{"formula": "Ti diffusion along the Mo Σ13(431)[1̄11] symmetric tilt GB (bcc)", "xc": "DFT-PBEsol", "remark": "the same calculation in r2SCAN missed its lab check", "segregation energy referenced to the solute's lowest-energy site in bulk Mo (negative values favor segregation) [eV]": -0.01}